Within DFT-PBEsol, Y2ScGaN4 (C2/m) is found to have a mean distance from the Ga site to its 6 nearest neighbours of 2.266 Å. ordered Y3Sc0.5Ga0.5N4 (P2/m) was studied in DFT-r2SCAN, where its mean distance from the Ga site to its 6 nearest neighbours equals 2.317 Å. Ga2 O7 Si2 (C2/m) was studied in DFT-PBEsol, where its mean distance from the Ga site to its 6 nearest neighbours equals 2.010 Å. Ga4 Ge1 Se3 (P2/c) was studied in DFT-r2SCAN, where its mean distance from the Ga site to its 6 nearest neighbours equals 2.723 Å. Nb4Co3Ni3Ga2 (Pm) was studied in DFT-r2SCAN, where its mean distance from the Ga site to its 6 nearest neighbours equals 2.405 Å. Within DFT-r2SCAN, ordered Sc0.5Ga0.5N (Cm) is found to have a mean distance from the Ga site to its 6 nearest neighbours of 2.172 Å. Ga5 Te6 (C2/m) was studied in DFT-PBEsol, where its mean distance from the Ga site to its 6 nearest neighbours equals 2.862 Å. Within DFT-HSE06, Ga3 In2 N8 Y3 (P2/m) is found to have a mean distance from the Ga site to its 6 nearest neighbours of 2.322 Å. Ga3 Sb1 Se2 Te4 (Pm) was studied in r²SCAN+D3(BJ), where its mean distance from the Ga site to its 6 nearest neighbours equals 2.860 Å. Within r²SCAN+rVV10, F6 Ga1 Pd1 (C2/m) is found to have a mean distance from the Ga site to its 6 nearest neighbours of 1.913 Å. Within DFT-PBEsol, Ba2LuGaAu2Te6 (C2/m) is found to have a mean distance from the Ga site to its 6 nearest neighbours of 2.869 Å. Within DFT-PBEsol, ordered Ga2Te0.5Se2.5 (C2) is found to have a mean distance from the Ga site to its 6 nearest neighbours of 2.643 Å. Within DFT-r2SCAN, ordered ZnGa0.5Al1.5O4 (Cm) is found to have a mean distance from the Ga site to its 6 nearest neighbours of 2.045 Å. Ga1 Li1 Na1 S4 Sb1 (P2/m) was studied in DFT-HSE06, where its mean distance from the Ga site to its 6 nearest neighbours equals 2.504 Å.